Simulation summary

Calculations on tetragonal intermetallic Ti5V3 [P4/mmm] with DFT-LDA yield an enthalpy of formation of 0.09 eV per atom.

With GGA-PBEsol, we obtain for rhombohedral TaNb5C3 (tantalum niobium carbide) [R3] an electronic density of states near the Fermi level (within about 0.2 eV) of 0.401 states/eV per atom, a VRH shear modulus G of 93.14 GPa, an E_VRH of 247.5 GPa, a C11 of 439.5 GPa, a C12 of 155.3 GPa and a C13 of 132.2 GPa.

Calculations on TaZrV2N4 [Pmm2] with HSE06 hybrid DFT yield an electronic density of states near the Fermi level (within about 0.2 eV) of 0.378 states/eV per atom.

Calculations on β-selenium(IV) oxide with SCAN+rVV10 yield a calculated bandgap energy of 3.97 eV.

With HSE06 hybrid DFT, we obtain for tetragonal BeZnPb2As4 (beryllium zinc lead arsenide) [I-42m] an electronic density of states near the Fermi level (within about 0.2 eV) of 0.025 states/eV per atom.

With HSE06 hybrid DFT, we obtain for orthorhombic HfV3CN2 [Imm2] a calculated bandgap energy of 0.00 eV.

Calculations on cubic rubidium hexafluorogermanate with DFT-LDA yield a calculated bandgap energy of 6.49 eV.

Calculations on orthorhombic Sc2Cu3RhSi4 (scandium copper rhodium silicide) [C222] with GGA-PBEsol yield an electronic density of states near the Fermi level (within about 0.4 eV) of 0.437 states/eV per atom, a VRH shear modulus G of 60.31 GPa, an E_VRH of 158.6 GPa, a highest Γ-point phonon frequency of the simulation cell of 507.0 cm⁻¹, an energy of mixing ΔE_mix (reference states: ScRh2Si2 and ScCu2Si2, both in space group I4/mmm) of 23.75 meV per atom and a Poisson's ratio (Voigt–Reuss–Hill average) of 0.315.

Calculations on triclinic ordered CuGa0.5Al0.5Se0.5S1.5 [P1] with GGA-PBEsol yield an electron effective mass of 0.15 m0.

With AM05, we obtain for beta1-Cu3Al (+1.5% uniaxial strain parallel to [111]) a min. optical phonon freq. at Γ (imag. as negative) of 153.2 cm⁻¹.

Calculations on rhombohedral SbInO3 [R3c] with GGA-PBEsol yield a static k value of 12.5.

Calculations on orthorhombic Cd5Hg2S6Se [Imm2] (-1% uniaxial strain parallel to [100]) with Stillinger-Weber (force field) yield a volume per atom of 25.2 Å³ per atom.

With HSE06 hybrid DFT, we obtain for hexagonal ordered Mg0.75Zn0.25O [P-6m2] a calculated bandgap energy of 4.13 eV.

With PET-OMAD-S (machine-learned potential), we obtain for rhombohedral Hf2AuC (hafnium gold carbide) [R3m] (remark: without LO-TO splitting) an ω_max(Γ) of 589 cm⁻¹.

With r2SCAN meta-GGA, we obtain for cubic V7Ge (vanadium germanide) [Pm-3] a unit cell dimension a of 4.740 Å, a crystallographic density D_x of 6.691 g/cm^3 and an average nearest-neighbor distance ⟨d_NN⟩ of 2.398 Å.

With r²SCAN+rVV10, we obtain for orthorhombic NiAgC4N4 [Cmcm] an enthalpy of formation of 0.50 eV per atom.